Computed values

| Compound | Symmetry | System | Method | Remark | Result |
|---|---|---|---|---|---|
| Al2SiO5 (amorphous) | - | one triplet O2 molecule, lowest-energy solute site in one amorphous cell, centred 2.39 Å from the nearest atom of the solute-free host, minimum solute–host separation r(O–O) = 2.55 Å | r2SCAN+rVV10 | not checked against measurements; a learned potential made the glass; the search can miss sites where the gas takes an electron or reacts | solution energy E_sol (gas-phase reference, negative = bound) 0.44 eV; E_sol(with ZPE) − E_sol(without ZPE) 0.05 eV |
| isolated Ir adatom on Ir(111) with 0.25 ML N | - | - | r2SCAN+rVV10 | the added element's arrangement is assumed | adatom–N bond length (shortest) at the most stable site 1.77 Å; adsorption height at the most stable site, measured from the clean surface's topmost atom 0.90 Å; Bader charge in the ground-state adsorption site 0.35 e; adatom local spin magnetic moment, magnitude, by Hirshfeld analysis at the energetically most favourable site 0.00 μ_B |
| hexagonal SiC | P6_3mc, hexagonal | interstitial Na at the (3,1) single Shockley stacking fault on the (0001) plane, 4H polytype, Zhdanov notation read towards the Si face, charge state +1 | r2SCAN (VASP) | not checked against measurements; uncertain by about 0.005 eV from the potential step across the fault | ΔE_seg (most stable site in or adjacent to the polar fault vs. the side where the guest is lower in energy, < 0 if bound) 0.006 eV |
| amorphous phase of In-Ga-Zn-O with 3:2:1 cation stoichiometry | - | O atom (bonded to 2 In and 1 Ga; 2.69 Å from the defect) at an O vacancy (charge +2; the missing O was bonded to 2 In, 1 Ga and 1 Zn; nearest metals Zn at 2.5 Å, In at 2.8 Å, Ga at 2.8 Å, In at 3.3 Å and In at 3.5 Å) | r²SCAN | not checked against measurements; a learned potential made the glass; includes a lasting rearrangement of the glass; without the cell's charged background, about 0.2 eV higher per unit of positive charge; with the core hole its sign may differ | initial-state ΔBE(O 1s) vs. the O mean in the defect-free film 0.14 eV; O 1s binding energy shift in the initial-state approximation, relative to the same atom without the defect -0.20 eV |